First-principles data

## Fe₃Ge in Pm3̄m, cubic, [001] axis strained uniaxially by -1%
DFT (PBEsol) results
density: 8.675 g/cc
mean nearest-neighbour distance: 2.527 Å
shortest center-to-vertex distance in the Ge coordination polyhedron: 2.527 Å
longest Ge bond length in the first coordination shell: 2.545 Å
strain averaged over the two transverse directions: 0.436 %

## Hf₃Ti₃CoSeS in P6̄, hexagonal
MACE-MPA-0 (machine-learned potential) results
lowest zone-center optical phonon frequency (negative if imaginary): 69.38 cm-1

## Al₄GaN₅ in I4̄m2, tetragonal
HSE12 results
calculated band gap E_g: 4.83 eV

## Hf3Pt2NiGe3 in P3m1
PET-OMat-S+D3(BJ) (machine-learned potential) results
lowest zone-center optical phonon frequency (negative if imaginary): 61.11 cm-1

## Ta₃NbRu₃Co in Amm2, orthorhombic
DFT (PBEsol) results
V/N: 15.1 A^3/atom

## C₅H₁₁NO₂ in P2₁/c, monoclinic, at p = 2 GPa
rVV10 results
lowest zone-center optical phonon frequency (negative if imaginary): 44.26 cm-1

## Ni5Si in Cmmm, no spin
LAK results
remark: doubtful: it includes the strain energy of another functional's geometry
total energy minus that of the run with ferromagnetic starting moments: 52.12 meV per Ni atom

## Cu₄MgCd₃Bi₄ in P4̄3m, cubic
DFT-LDA results
density of states within about 0.4 eV of the Fermi energy: 0.298 states/eV per atom

## Cr2Co3 in I4/mmm, at 10 GPa
DFT (PBEsol) results
V/N: 10.0 A^3/atom

## RuCoNiCu2Al5 in Amm2, -3.6% uniaxial strain along [001], other dimensions held
DFT (PBEsol) results
mean nearest-neighbour distance: 2.448 Å
shortest center-to-vertex distance in the Co coordination polyhedron: 2.396 Å
longest Co bond length in the first coordination shell: 2.975 Å

## GaAl₅P₅As in P3m1, trigonal
DFT (PBEsol) results
electron band mass: 0.33 m_e

## Ta₈Re in I4/mmm, tetragonal
PET-OMat-S (machine-learned potential) results
Hill shear modulus: 50.12 GPa
E_Hill: 138.9 GPa
second-order elastic constant C11: 267.5 GPa
second-order elastic constant C12: 164.1 GPa
second-order elastic constant C13: 169.8 GPa
second-order elastic constant C33: 280.4 GPa

## Ge₂PbS₃ in P3̄m1, trigonal
DFT (PBEsol) results
V/N: 21.1 A^3/atom

## Ru₈Si in I4/mmm, tetragonal
HSE06 hybrid DFT results
formation energy: -0.01 eV atom⁻¹

## TiCo₂NiSi₅ in P3m1, trigonal
MACE-MPA-0 (machine-learned potential) results
remark: without LO-TO splitting
highest Γ-point phonon frequency: 351 cm-1

## Ni₅Cu₇ in P3m1, trigonal, biaxial ε_∥ = -1.2%, (0001) plane
DFT (PBEsol) results
strain perpendicular to the (0001) plane: 0.787 %